Calculated properties

LDA run on In4Ga2Te3Se3 (space group No. 156), Ga_Se⁰ (site 2 of 3), supercell size: 36 atoms (remark: doubtful: the moment doesn't fit the electron count, so bands are partly filled on this k-mesh) finished: net spin magnetization integrated over the cell = 0.750 μ_B, maximum site-projected spin moment = 0.214 μ_B
PBEsol run on CdIn2SnO6 (space group No. 146), Si_In (site 1 of 2), sublattice concentration 1/6 finished: calculated largest energy gap near the Fermi level = 0.686 eV, calculated energy separation between the highest filled and lowest empty states = 0.000 eV
r2SCAN+D3(BJ) run on ZrMo3S7Cl (space group P1), middle pair finished: length of lattice vector a = 6.508 Å, b = 6.525 Å, c-axis lattice parameter = 12.75 Å, shortest Cl···Cl pair distance d_min = 4.579 Å
HSE06 run on Nb2Cu, (101)-oriented film, ca. 8 Å thick, outermost copper exchanged for lithium finished: density of states within about 0.2 eV of the Fermi energy = 0.675 states/eV per atom
r2SCAN+rVV10 run on ScIn2CrO6 (space group No. 146), Mn_Cr, sublattice concentration 1/4 finished: net spin magnetization integrated over the cell = 13 μ_B, maximum site-projected spin moment = 3.470 μ_B
r2SCAN run on In8Al(1 0 0) slab (space group No. 139), film thickness 15.2 Å finished: average nearest-neighbour interatomic distance = 3.144 Å, distance between the top and bottom atomic planes of the slab = 13.18 Å, shortest nearest-neighbor distance = 3.012 Å
HSEsol run on Mo2VSnS8 (space group No. 44) finished: density of states within about 0.4 eV of the Fermi energy = 0.136 states/eV per atom, spin polarization P close to the Fermi level = 36.40 %, maximum site-projected spin moment = 1.265 μ_B
PBEsol run on CaGeO3 perovskite (space group Pnma), Te substituting for Ca, 1 in 8 finished: substitution energy = 8.03 eV
HSE06 run on RbNaHg2Br6 (space group R-3), (11-20) surface, 10.7 Å film finished: calculated band gap = 3.80 eV
PBEsol run on ordered Mg0.2Hg0.8Se0.1S0.7Te0.2 (space group No. 5) finished: enthalpy of mixing ΔH_mix from the I-4m2 end members MgHg4S4Te and MgHg4Se4Te = -4.945 meV/atom
PBEsol run on La2Ag3CuSn4 (space group No. 115), Ag_Sn⁰ (site 2 of 3), supercell size: 30 atoms finished: density of states within about 0.4 eV of the Fermi energy = 0.401 states/eV per atom
r2SCAN+D3(BJ)-ATM run on CaMg3Cu3(0001) slab (space group No. 176), film thickness 4.2 Å finished: E_vac − EF = 2.83 eV
PBEsol run on Ba2SrMgO (space group No. 123), K_Ba, sublattice concentration 1/12 finished: substitution energy = 0.65 eV
PET-OMAD-S (machine-learned potential) run on ordered MgIn0.75Ga0.25(1 1 0) slab (space group No. 123), film thickness 4.5 Å finished: surface formation energy = 0.62 J/m2
HSE12s run on La5RuSn2(0 1 0) slab (space group No. 55), film thickness 12.5 Å (remark: doubtful: it includes the strain energy of another functional's geometry) finished: surface formation energy = 0.85 J/m2
PBEsol run on RbScHgBr6 (space group No. 149) finished: formation energy per atom = -1.45 eV atom⁻¹